r2SCAN meta-GGA gives Pd2PtZn6 (C2/c) a Pd-4d N(E$_{F}$) per eV per Pd atom of 0.13, a Pt-5d N(E$_{F}$) per eV per Pt atom of 0.16 and a Zn-3d N(E$_{F}$) per eV per Zn atom of 0.005.

r²SCAN+rVV10 predicts that Sc$_{2}$PbSe$_{4}$ (Pnma) has a cell volume per atom of 24.4 Å3/atom.

r²SCAN+rVV10 shifted to the HSE06 gap predicts that Sn$_{2}$Ba$_{3}$P$_{4}$ (P2$_{1}$/c) has a refractive index extrapolated to infinite wavelength of 3.00, an ion-clamped dielectric constant of 8.99, a refractive index n (λ = 589 nm) of 3.79, a long-wavelength birefringence of 0.145, a birefringence at 589 nm of 0.342 and a photon energy at which the direct absorption coefficient reaches 1 μm⁻¹ of 1.72 eV.

r2SCAN meta-GGA predicts that Al$_{8}$Ir$_{4}$Ti$_{3}$ (Fm-3m) has a d ln μ/d ln V of the magnetic moment μ of 8.74 and a hydrostatic bulk modulus of 176 GPa.

r2SCAN meta-GGA predicts that Pt$_{5}$RuSc$_{6}$ (Cmmm) has a mean atoms-in-molecules (AIM) charge on Sc of 1.65 e, a mean atoms-in-molecules (AIM) charge on Ru of -1.33 e and a mean atoms-in-molecules (AIM) charge on Pt of -1.72 e.

r2SCAN meta-GGA predicts that Ba2SnO2Se2 (I4/mmm) has a K/μ of 1.81, a v$_{l}$ of 3.95 km/s, a v$_{t}$ of 2.23 km/s, a mean sound velocity v$_{m}$ of 2.48 km/s, a Debye temperature θ$_{D}$ of 261 K and a minimum lattice thermal conductivity κ$_{min}$ of 0.59 W m⁻¹ K⁻¹.

r²SCAN+U predicts that Co(VO)$_{2}$(PO$_{4}$)$_{2}$·4H$_{2}$O (P-1) has a n(Co 3d) per atom summed over filled states of 7.1, a VBM-referenced center of mass of the occupied Co 3d partial DOS of -2.77 eV, a n(V 3d) per atom summed over filled states of 3.0, a VBM-referenced center of mass of the occupied V 3d partial DOS of -3.43 eV, a n(H 1s) per atom summed over filled states of 0.4 and a VBM-referenced center of mass of the occupied H 1s partial DOS of -8.19 eV.

HSE06 hybrid DFT predicts that calcium ferrite-type magnesium aluminum oxide (Pnma) has a calculated smallest direct band-gap energy E$_{g}$,dir of 7.14 eV and a calculated electronic band gap E$_{g}$ with SOC included of 7.14 eV.

HSE06 hybrid DFT gives KCrS3 (Immm) a calculated smallest direct band-gap energy E$_{g}$,dir of 2.10 eV and a calculated electronic band gap E$_{g}$ with SOC included of 1.87 eV.

r2SCAN meta-GGA gives ReYbBa$_{2}$O$_{6}$ (Fm-3m) a real part ε$_{1}$ of the complex permittivity for 633 nm light of 2.3 and an Im(ε) at 633 nm of 0.80.

r2SCAN meta-GGA predicts that IrRh$_{2}$W (Amm2) has a mean atoms-in-molecules (AIM) charge on W of 1.20 e, a mean atoms-in-molecules (AIM) charge on Rh of -0.31 e and a mean atoms-in-molecules (AIM) charge on Ir of -0.59 e.

r2SCAN meta-GGA predicts that In$_{5}$Au (C2/m) has an intraband plasma frequency of 7.13 eV, an rms band velocity at the Fermi level of 11.0 ×10⁵ m/s, a product of resistivity and mean free path of 11.1 ×10⁻¹⁶ Ω m², a lowest plasma frequency ω$_{p}$ of 6.36 eV, a largest intraband plasma frequency of 8.27 eV and a resistivity–mean free path product along the best axis of 8.79 ×10⁻¹⁶ Ω m².